MnAuGa [P-6m2]
functional: DFT (r2SCAN)
bulk modulus B: 103 GPa

ScRh3C [Pm-3m]
functional: DFT (r2SCAN)
imaginary part of the interband dielectric function at 3 eV: 18
imaginary part of the interband dielectric function at 5 eV: 7.0